Computed values

TaCu2Al5 (I4/mmm), at 6 GPa by r2SCAN meta-GGA → bulk modulus K 156 GPa
CGa₂Y₄ (I4/mmm, #139) by HSE06 hybrid DFT → bulk modulus K 68 GPa
CuFe₂Pd₉ (P4/mmm, #123) by PET-OMat-S (machine-learned potential) → bulk modulus K 146 GPa
In₃Os (P4₂/mnm, #136) by DFT (PBEsol) → bulk modulus K 106 GPa
ScAgTe2 (P3m1) by HSE06 hybrid DFT → bulk modulus K 49 GPa
Ne (P6₃/mmc, #194), at 1.5 GPa by r²SCAN+D3(BJ) → bulk modulus K 14 GPa; vs experiment: Ne (fcc, Fm-3m) at ambient pressure: bulk modulus = 1.1 GPa (0 K)
ILiO₂ (P4₂/ncm, #138) by SevenNet-l3i5+D3(BJ) (machine-learned potential) → bulk modulus K 54 GPa
BeCd₂HgS₄ (I4̄2m, #121) by PET-OMat-S (machine-learned potential) → bulk modulus K 60 GPa
orthorhombic CdO₃Ti (Pnma, #62) by MACE-MPA-0+D3(BJ) (machine-learned potential) → bulk modulus K 196 GPa; vs experiment: bulk modulus = 212 GPa (perovskite, adiabatic aggregate value)
Ba₂CdO₆Se (Fm3̄m, #225) by PET-OMat-S (machine-learned potential) → bulk modulus K 111 GPa
CoMnMoTi (P4mm, #99) by PET-OMat-S (machine-learned potential) → bulk modulus K 154 GPa
KSnBi (P63mc) by PET-MAD-S 1.6 (machine-learned potential) → bulk modulus K 20 GPa